{"formula": "benzotriazole adsorbed on bare Ru(0001)", "case": "molecular adsorption, coverage 0.99 nm⁻²", "xc": "vdW-DF2", "closest bonding distance of adsorbate N to surface Ru [Å]": 2.20}